formula & system & functional & remark & electron collisional ionisation rate coefficient in a Maxwellian plasma with kT_e = 2 eV [m³/s] & electron collisional ionisation rate coefficient in a Maxwellian plasma with kT_e = 3 eV [m³/s] & electron collisional ionisation rate coefficient in a Maxwellian plasma with kT_e = 5 eV [m³/s] & electron collisional ionisation rate coefficient in a Maxwellian plasma with kT_e = 10 eV [m³/s] \\
\hline
gaseous TaCl4(StBu) & name: (tert-butanethiolato)tetrachlorotantalum & binary-encounter-Bethe (BEB) theory on Hartree-Fock orbitals with an ωB97M-V threshold & not checked against measurements; Hartree-Fock's electronic state may differ from DFT's & 4.7e-16 & 4.5e-15 & 3.4e-14 & 1.9e-13 \\
gaseous AlClBr & name: bromochloroaluminium & binary-encounter-Bethe (BEB) theory on Hartree-Fock orbitals with an ωB97M-V threshold & not checked against measurements & 3.9e-16 & 2.9e-15 & 1.7e-14 & 8.2e-14 \\